First-principles data

isolated Ru atom adsorbed at the B-type ledge of Rh(111) (triangular microfacet geometry) by r2SCAN+rVV10 (remark: this method missed its lab check on barriers; the adatom is metastable, as it's lower once it enters or rearranges the surface; the program warned about an electronic state; functionals disagree on its spin; the slab's magnetism may be an artefact) => barrier for descending the step by a hop, from its upper edge 0.472 eV, barrier for descending the step by exchange, from its upper edge 0.061 eV, Ehrlich-Schwoebel barrier by exchange (descent saddle less terrace saddle) 0.140 eV